When an O vacancy with added N near the interface of amorphous HfO2 on monolayer MoS2 (1.1 Å into the amorphous HfO2 from interface 1) is calculated with HISS (remark: one site in one model; the defect moves or rebonds away from this site; the same calculation in HSE06 missed its lab check), the Fermi level at the +3/+1 charge-state crossover, relative to the monolayer MoS<sub>2</sub> VBM is 0.72 eV.
When an extra hydrogen atom in an interstitial position near the boundary between SiO<sub>2</sub> (amorphous) and MoS<sub>2</sub> (monolayer) (site 0.4 Å deep in the MoS<sub>2</sub> monolayer from interface 1, bound to 1 O (charge +1) or to 1 S (charge -1)) is calculated with HISS (remark: one site in one model; a metastable level in HSE06; includes a wider rearrangement of the stack; its depth differs with its charge; the same calculation in HSE06 missed its lab check), the Fermi level at the +1/0 charge-state crossover, relative to the monolayer MoS<sub>2</sub> VBM is 1.74 eV.